An In atom (with a share of the trapped electrons; neighbours O at 2.07, 2.14 and 2.18 Å; nearest metal In at 2.84 Å; 3.03 Å from the defect) at interstitial H (charge -1; as a hydroxyl; nearest metals Ga at 2.3 Å, Ga at 2.3 Å, Zn at 2.8 Å, Zn at 3.0 Å and In at 3.0 Å) in amorphous InGaZnO_x (In/Ga/Zn molar ratio 1/2/1) was studied in HSE06 ΔSCF on r²SCAN geometries (remark: not checked against measurements; a learned potential made the glass; metals trap two of the electrons, and in HSE06 such forms are almost never as stable as charge +1; includes a lasting rearrangement of the glass; without the cell's charged background, about 0.2 eV higher per unit of positive charge), where its core-level In 3d binding-energy shift (relative to its element's mean in the defect-free film) equals -0.59 eV.

Within r²SCAN ΔSCF, an In atom (with a share of the trapped electrons; neighbours O at 2.10, 2.10 and 2.17 Å; nearest metal Ga at 2.50 Å; 4.76 Å from the defect) at interstitial H (charge -1; as a hydroxyl; nearest metals Ga at 2.3 Å, Ga at 2.4 Å, Ga at 2.6 Å, Ga at 3.0 Å and In at 3.3 Å) in amorphous In-Ga oxide (In:Ga = 1:2) (remark: not checked against measurements; a learned potential made the glass; metals trap two of the electrons, and in HSE06 such forms are almost never as stable as charge +1; without the cell's charged background, about 0.2 eV higher per unit of positive charge) is found to have a core-level In 3d binding-energy shift (relative to its element's mean in the defect-free film) of -0.13 eV.

A metal with a share of the trapped electrons at an O vacancy (charge 0) in amorphous oxide of In and Zn in the atomic ratio 1:2 was studied in HSE06 ΔSCF on r²SCAN geometries (remark: not checked against measurements; a learned potential made the glass; some sites may ionize in a larger cell; some sites aren't minima in HSE06; some sites include a lasting rearrangement of the glass), where its core-level In 3d binding-energy shift (relative to its element's mean in the defect-free film, mean over 21 sites where that is In) equals -0.25 eV, its core-level In 3d binding-energy shift (relative to its element's mean in the defect-free film, lowest of 21 sites where that is In) equals -0.77 eV, its core-level In 3d binding-energy shift (relative to its element's mean in the defect-free film, highest of 21 sites where that is In) equals 0.27 eV, its scatter (1σ) of the core-level In 3d binding-energy shift (over 21 sites where that is In) equals 0.31 eV, its core-level In 3d binding-energy shift (relative to its element's mean in the defect-free film, mean over the 6 sites where it's bonded to 3 O) equals -0.10 eV and its core-level In 3d binding-energy shift (relative to its element's mean in the defect-free film, mean over the 10 sites where it's bonded to 4 O) equals -0.23 eV.

Within LAK ΔSCF on r²SCAN geometries, a metal with a share of the trapped electrons at an O vacancy holding one H (charge -1; with two electrons trapped on metals) in low-density a-InGaZnO4 model with ρ = 5.24 g·cm⁻³ (remark: not checked against measurements; a learned potential made the glass; without the cell's charged background, about 0.2 eV higher per unit of positive charge; some sites may ionize in a larger cell; some sites include a lasting rearrangement of the glass; most sites are probably less stable than at charge +1) is found to have a core-level In 3d binding-energy shift (relative to its element's mean in the defect-free film, mean over 28 sites where that is In) of -0.44 eV, a core-level In 3d binding-energy shift (relative to its element's mean in the defect-free film, lowest of 28 sites where that is In) of -1.23 eV, a core-level In 3d binding-energy shift (relative to its element's mean in the defect-free film, highest of 28 sites where that is In) of 0.33 eV and a core-level In 3d binding-energy shift (relative to its element's mean in the defect-free film, mean over the 12 sites where it's bonded to 4 O) of -0.57 eV.

The nearest metal to an H on metal at an O vacancy holding one H (charge +1) in In2O3 (amorphous) was studied in HSE06 ΔSCF on r²SCAN geometries (remark: not checked against measurements; a learned potential made the glass; without the cell's charged background, about 0.2 eV higher per unit of positive charge; some sites include a lasting rearrangement of the glass), where its core-level In 3d binding-energy shift (relative to its element's mean in the defect-free film, mean over 21 sites where that is In) equals 0.21 eV, its core-level In 3d binding-energy shift (relative to its element's mean in the defect-free film, lowest of 21 sites where that is In) equals -0.18 eV, its core-level In 3d binding-energy shift (relative to its element's mean in the defect-free film, highest of 21 sites where that is In) equals 0.69 eV, its core-level In 3d binding-energy shift (relative to its element's mean in the defect-free film, mean over the 8 sites where it's bonded to 4 O and 1 H) equals 0.33 eV and its core-level In 3d binding-energy shift (relative to its element's mean in the defect-free film, mean over the 13 sites where it's bonded to 5 O and 1 H) equals 0.14 eV.

An In atom (neighbours O at 2.10, 2.15, 2.20 and 2.20 Å; H at 1.82 Å; nearest metal Zn at 3.28 Å; 1.82 Å from the defect) at an O vacancy holding two H (charge 0; as two H on metals; the missing O was bonded to 3 In; nearest metals In at 1.8 Å, In at 2.3 Å, In at 2.4 Å, In at 3.1 Å and In at 3.3 Å) in amorphous oxide of In and Zn in the atomic ratio 5:1 was studied in HSE06 ΔSCF on r²SCAN geometries (remark: not checked against measurements; a learned potential made the glass), where its core-level In 3d binding-energy shift (relative to its element's mean in the defect-free film) equals 0.40 eV.

Within HSE06 ΔSCF on r²SCAN geometries, an In atom (with a share of the trapped electrons; neighbours O at 2.11, 2.15 and 2.17 Å; nearest metal In at 2.71 Å; 2.01 Å from the defect) at an O vacancy with one H 3.7 Å away (charge -1; as H on metal; the missing O was bonded to 2 In and 1 Ga; the metals nearest to the vacant site are In at 2.0 Å, In at 2.0 Å, In at 3.4 Å, In at 3.4 Å and In at 3.5 Å) in amorphous oxide of In and Ga in the atomic ratio 3:1 (remark: not checked against measurements; a learned potential made the glass; metals trap two of the electrons, and in HSE06 such forms are almost never as stable as charge +1; without the cell's charged background, about 0.2 eV higher per unit of positive charge) is found to have a core-level In 3d binding-energy shift (relative to its element's mean in the defect-free film) of -0.13 eV.

Within LAK ΔSCF on r²SCAN geometries, a metal with a share of the trapped electrons at an O vacancy (charge 0) in amorphous oxide of In and Zn in the atomic ratio 2:1 (remark: not checked against measurements; a learned potential made the glass; some sites may ionize in a larger cell; some sites aren't minima in HSE06; some sites include a lasting rearrangement of the glass) is found to have a core-level In 3d binding-energy shift (relative to its element's mean in the defect-free film, mean over 34 sites where that is In) of -0.33 eV, a core-level In 3d binding-energy shift (relative to its element's mean in the defect-free film, lowest of 34 sites where that is In) of -1.04 eV, a core-level In 3d binding-energy shift (relative to its element's mean in the defect-free film, highest of 34 sites where that is In) of 0.21 eV, a scatter (1σ) of the core-level In 3d binding-energy shift (over 34 sites where that is In) of 0.30 eV, a core-level In 3d binding-energy shift (relative to its element's mean in the defect-free film, mean over the 9 sites where it's bonded to 3 O) of -0.22 eV and a core-level In 3d binding-energy shift (relative to its element's mean in the defect-free film, mean over the 22 sites where it's bonded to 4 O) of -0.36 eV.

Within HSE06 ΔSCF on r²SCAN geometries, an In atom (with a share of the trapped electrons; neighbours O at 2.15, 2.16, 2.21, 2.21 and 2.32 Å; nearest metal In at 2.96 Å; 2.12 Å from the defect) at an O vacancy (charge 0; the missing O was bonded to 4 In; nearest metals In at 1.8 Å, In at 2.1 Å, In at 2.2 Å, In at 2.8 Å and In at 3.5 Å) in amorphous InGaZnO_x (In/Ga/Zn molar ratio 4/1/1) (remark: not checked against measurements; a learned potential made the glass; includes a lasting rearrangement of the glass) is found to have a core-level In 3d binding-energy shift (relative to its element's mean in the defect-free film) of -0.30 eV.

Within LAK ΔSCF on r²SCAN geometries, an In atom (with a share of the trapped electrons; neighbours O at 2.08, 2.10, 2.12 and 2.19 Å; nearest metal In at 3.00 Å; 1.97 Å from the defect) at an O vacancy (charge 0; the missing O was bonded to 3 In and 1 Ga; nearest metals In at 1.6 Å, In at 2.0 Å, Ga at 2.4 Å, In at 2.4 Å and In at 3.7 Å) in amorphous oxide of In and Ga in the atomic ratio 1:1 (remark: not checked against measurements; a learned potential made the glass) is found to have a core-level In 3d binding-energy shift (relative to its element's mean in the defect-free film) of -0.12 eV.

An In atom (bonded to 5 O at 2.04 to 2.37 Å; 2.9 Å from the defect's centre; 2.2 Å into the amorphous InGaZnO4 from the interface) at a Ga vacancy with added H (charge 0; 2.8 Å into the amorphous InGaZnO4 from the interface) in a stack of amorphous InGaZnO4 with an amorphous SiO2 overlayer was studied in PBEsol ΔSCF on HSE06 geometries (remark: atoms' shifts narrowly missed their lab check; one small model of the interface; includes a wider rearrangement of the stack), where its core-level In 3d binding-energy shift (relative to the mean line inside the amorphous InGaZnO4 without the defect) equals 0.41 eV, its initial-state part of the In 3d shift (relative to the mean line inside the amorphous InGaZnO4 without the defect) equals 0.40 eV and its final-state (screening) part of the In 3d shift (relative to the mean line inside the amorphous InGaZnO4 without the defect) equals 0.01 eV.

An In atom (neighbours O at 2.08, 2.13, 2.22, 2.26, 2.27 and 2.58 Å; nearest metal In at 3.17 Å; 2.59 Å from the defect) at interstitial H (charge +1; as a hydroxyl; nearest metals Ga at 2.4 Å, Zn at 2.4 Å, Zn at 2.6 Å, In at 2.6 Å and In at 2.7 Å) in amorphous In-Ga-Zn oxide (In:Ga:Zn = 3:2:1) was studied in LAK ΔSCF on r²SCAN geometries (remark: not checked against measurements; a learned potential made the glass; without the cell's charged background, about 0.2 eV higher per unit of positive charge), where its core-level In 3d binding-energy shift (relative to its element's mean in the defect-free film) equals 0.29 eV.

The N_P–P_In center in InP (charge 0, atom: In with 1 N at 2.12 Å and 3 P at 2.58 to 2.61 Å, 2.1 Å from the defect) was studied in PBEsol ΔSCF on r²SCAN geometries (remark: such values missed their lab check, which had only other elements; one k-point can split like atoms by about 0.3 eV), where its core-level In 3d binding-energy shift (relative to the perfect crystal) equals -0.28 eV.

Within HSE06 ΔSCF, an In atom (bonded to 3 O at 2.30 to 2.34 Å; 2.8 Å from the defect's centre; 0.1 Å into the amorphous InGaZnO4 from the interface) at an O vacancy (charge 0; 1.9 Å into the amorphous HfO2 from the interface) in a stack of amorphous InGaZnO4 with an amorphous HfO2 overlayer (remark: atoms' shifts narrowly missed their lab check; one small model of the interface; includes a wider rearrangement of the stack; atoms move off their sites; the carrier is trapped on other atoms nearby) is found to have a core-level In 3d binding-energy shift (relative to the same atom without the defect) of -1.15 eV.

Within HSE06 ΔSCF on r²SCAN geometries, an In atom (with a share of the trapped electrons; neighbours O at 2.19, 2.22, 2.28 and 2.42 Å; nearest metal Ga at 2.94 Å; 1.74 Å from the defect) at an O vacancy (charge 0; the missing O was bonded to 3 In; nearest metals In at 1.7 Å, In at 2.0 Å, In at 2.2 Å, In at 3.2 Å and In at 3.3 Å) in amorphous oxide of In and Ga in the atomic ratio 2:1 (remark: not checked against measurements; a learned potential made the glass) is found to have a core-level In 3d binding-energy shift (relative to its element's mean in the defect-free film) of -0.14 eV.

Within LAK ΔSCF on r²SCAN geometries, an In atom (with a share of the trapped electrons; neighbours O at 2.16, 2.17, 2.25, 2.26 and 2.61 Å; nearest metal Zn at 2.62 Å; 2.06 Å from the defect) at an O vacancy (charge 0; the missing O was bonded to 2 In and 1 Zn; nearest metals Zn at 1.3 Å, In at 2.1 Å, In at 2.2 Å, Ga at 2.9 Å and Ga at 3.0 Å) in amorphous InGaZnO_x (In/Ga/Zn molar ratio 2/1/3) (remark: not checked against measurements; a learned potential made the glass) is found to have a core-level In 3d binding-energy shift (relative to its element's mean in the defect-free film) of -0.61 eV.

An In atom (bonded to 5 O at 2.10 to 2.39 Å; 2.5 Å from the defect's centre; 1.1 Å into the bixbyite In2O3 from the interface) at an O vacancy (charge +2; 0.1 Å into the amorphous Al2O3 from the interface) in a stack of bixbyite In2O3(001) capped with amorphous Al2O3 was studied in HSE06 ΔSCF (remark: atoms' shifts narrowly missed their lab check; one small model of the interface; includes a wider rearrangement of the stack), where its core-level In 3d binding-energy shift (relative to the mean line inside the bixbyite In2O3 without the defect) equals 1.61 eV.

Within HSE06 ΔSCF, an In atom (bonded to 6 O at 2.14 to 2.37 Å; 2.9 Å from the defect's centre; 2.0 Å into the amorphous In3GaZn2O8 from the interface) at an O vacancy with added H (charge +3; 1.1 Å into the amorphous In3GaZn2O8 from the interface) in a stack of amorphous HfO2 on amorphous In3GaZn2O8 (remark: atoms' shifts narrowly missed their lab check; one small model of the interface; includes a wider rearrangement of the stack; atoms move off their sites; the passivant doesn't stay bonded at the defect) is found to have a core-level In 3d binding-energy shift (relative to the mean line inside the amorphous In3GaZn2O8 without the defect) of 0.89 eV.

A random atom in amorphous In-Ga-Zn oxide (In:Ga:Zn = 1:3:6) (defect-free) was studied in r²SCAN ΔSCF (remark: not checked against measurements; a learned potential made the glass), where its core-level In 3d binding-energy shift (relative to its element's mean in the defect-free film, mean over 16 sites) equals 0.09 eV, its core-level In 3d binding-energy shift (relative to its element's mean in the defect-free film, lowest of 16 sites) equals -0.29 eV, its core-level In 3d binding-energy shift (relative to its element's mean in the defect-free film, highest of 16 sites) equals 0.42 eV, its scatter (1σ) of the core-level In 3d binding-energy shift (over 16 sites) equals 0.24 eV, its core-level In 3d binding-energy shift (relative to its element's mean in the defect-free film, mean over the 8 sites where it's bonded to 5 O) equals 0.07 eV and its core-level In 3d binding-energy shift (relative to its element's mean in the defect-free film, mean over the 7 sites where it's bonded to 6 O) equals 0.08 eV.

Within r²SCAN ΔSCF, an In atom (neighbours O at 2.06, 2.07, 2.29, 2.40 and 2.49 Å; H at 1.83 Å; nearest metal Ga at 2.99 Å; 1.83 Å from the defect) at interstitial H (charge -1; as H on metal; nearest metals In at 1.8 Å, In at 2.3 Å, In at 2.7 Å, In at 3.0 Å and Ga at 3.2 Å) in amorphous In-Ga-Zn oxide (In:Ga:Zn = 3:1:1) (remark: not checked against measurements; a learned potential made the glass; usually not the lowest form at this charge; without the cell's charged background, about 0.2 eV higher per unit of positive charge) is found to have a core-level In 3d binding-energy shift (relative to its element's mean in the defect-free film) of -0.16 eV.

Within r²SCAN ΔSCF, an In atom (neighbours O at 2.04, 2.07, 2.12, 2.28 and 2.45 Å; nearest metal In at 3.19 Å; 2.77 Å from the defect) at interstitial H (charge +1; as a hydroxyl; nearest metals Zn at 2.5 Å, Zn at 2.6 Å, In at 2.8 Å, In at 2.8 Å and In at 3.2 Å) in amorphous In-Ga-Zn oxide (In:Ga:Zn = 2:1:2) (remark: not checked against measurements; a learned potential made the glass; includes a lasting rearrangement of the glass; without the cell's charged background, about 0.2 eV higher per unit of positive charge) is found to have a core-level In 3d binding-energy shift (relative to its element's mean in the defect-free film) of 0.65 eV.